Calculated properties

trigonal ordered Sn₀.₂₅Si₀.₇₅ (space group P3m1, #156), +1.6% [11-20] uniaxial strain by LDA → frequency of the lowest Γ-point optical mode (negative values denote imaginary frequencies) 63.21 cm^-1